Mg5PdAg4 (P4/mmm) by r2SCAN meta-GGA -> reflectivity (450 nm) 75 %, reflectivity (550 nm) 72 %, reflectivity (633 nm) 73 %, reflectivity (650 nm) 75 %
K2CoP4O12 (#9) by r2SCAN+U -> electric field gradient (EFG) V_zz at cobalt nuclei 9.42 ×10²¹ V/m², asymmetry parameter η of the Co EFG tensor 0.17, magnitude of the Co quadrupole coupling constant 95.6 MHz, maximum cobalt nuclear quadrupole resonance (NQR) frequency 20.4 MHz